DFT results

With r²SCAN+rVV10, we obtain for monoclinic (NH₄)₂InF₅ in C2/c an electron mass 3° off the c-axis of 0.55 m_0, an electron effective mass at 3° from the normal to the bc plane of 0.62 m_0 and a me* along b of 0.63 m_0.

Calculations on α-Sr₂V₂O₇ in P1̄ with DFT (r2SCAN) yield a me* at 32° from b of 4.8 m_0 and an electron effective mass at 32° from the normal to the bc plane of 28 m_0.

Calculations on Rb2PbCl4 in Pbam with r²SCAN+rVV10 yield an electron effective mass me* along the c direction of 0.37 m_0, an electron effective mass along a of 2.1 m_0 and a me* along b of 8.0 m_0.

With r²SCAN+rVV10, we obtain for C12H19N3O2 in P-1 an electron effective mass at 8° from the normal to the bc plane of 4.2 m_0, a me* at 6° from b of 9.0 m_0 and an electron effective mass me* at 6° from the (001) normal of 46 m_0.